[ωB97X-D3(BJ)] homogeneous gas-phase protolytic reaction between RuCl2(CO)3 and N2H4 producing Ru(NH2NH)Cl(CO)3 and HCl: length of the new ruthenium–nitrogen bond in the first reaction product = 2.06 Å, Mayer's bond order for the new ruthenium-nitrogen bond in the first-listed product = 1.30, Hirshfeld atomic charge of ruthenium in product 1 = 0.33 e, length of the newly formed H–Cl bond in the second product = 1.28 Å, Mayer bond order (MBO) of the newly formed H–Cl bond in the second product = 0.99